Crystal & Case & Method & Permanent dipole moment (PDM) at R = 0.25 Å [D] & Permanent dipole moment (PDM) at R = 0.3 Å [D] & Permanent dipole moment (PDM) at R = 0.35 Å [D] & Permanent dipole moment (PDM) at R = 0.4 Å [D] & Permanent dipole moment (PDM) at R = 0.45 Å [D] & Permanent dipole moment (PDM) at R = 0.5 Å [D] \\
\hline
Ca + Pd system (two neutral atoms in free space) & lowest electronic state found, positive if the Pd end is positive & scalar-relativistic r²SCAN & 0.97 & -0.01 & -1.56 & -3.69 & -4.65 & -3.39 \\